Computed values

At the DFT (LDA) level, V3CuN (Pm-3m, No. 221) (on the lattice of Co3CuN) shows a near-Fermi-level density of states (DOS, window half-width ≈ 0.2 eV) of 0.790 states/eV per atom, a modulus of rigidity (Hill average) of 168.8 GPa, a Young's modulus (Voigt–Reuss–Hill average) of 451.9 GPa, an elastic constant C11 of 818.1 GPa, an elastic constant C12 of 292.9 GPa and an elastic constant C44 of 124.6 GPa.